SiI<sub>2</sub>CH<sub>2</sub>CHCH<sub>2</sub>* → CH<sub>2</sub>CHCH<sub>2</sub>* + SiI<sub>2</sub>* on Ni/Si-terminated NiSi(111) by rev-vdW-DF2 (remark: not checked against measurements; the surface itself rearranges; a bond is so stretched that an adsorbate may be little more than its pieces) => reaction energy (each species adsorbed separately) -0.47 eV
bare InP(110) surface, Cl atom (in Cl3Hf; bonded to Hf; Cl-Hf 2.34 Å; one of 2 alike) of the adsorbed product of the step HfCl4 → HfCl3* + Cl*, surface coverage 0.68 nm⁻² by PBEsol ΔSCF on r2SCAN+rVV10 geometries (remark: not checked against measurements; the product may have lower forms) => core-level Cl 2p3/2 binding-energy shift (relative to Cl bonded to Hf in gaseous HfCl4) -1.37 eV
CHICO on Ru(0001) by optB88-vdW//rev-vdW-DF2 (remark: the same calculation in rev-vdW-DF2 missed its lab check on binding energies; some starts fell apart, so it may be short-lived) => harmonic free energy of adsorption at 10 Pa (200 °C) -1.73 eV, harmonic free energy of adsorption at 10 Pa (300 °C) -1.43 eV, harmonic free energy of adsorption at 10 Pa (400 °C) -1.14 eV
Cl-atom loss on electron ionization of gaseous CHClI (products: CHI⁺ + Cl + 2 e⁻) by CCSD(T)//ωB97X-D3(BJ) (remark: not checked against measurements) => thermochemical threshold energy at 0 K 12.14 eV